First-principles data

* SmNi2B2C (I4/mmm), (100) face, 5.4-Å-thick slab: DFT-HSE06 electronic density of states near the Fermi level (within about 0.2 eV) 0.268 states/eV per atom, DOS spin polarization near EF 16.48 %, highest spin magnetic moment among all atomic sites 5.716 Bohr magnetons
* Au2Cu3, (001)-oriented slab, thickness ≈ 15 Å, Li substituted for the outermost Au: DFT-PBEsol (remark: doubtful) electronic density of states near the Fermi level (within about 0.2 eV) 0.380 states/eV per atom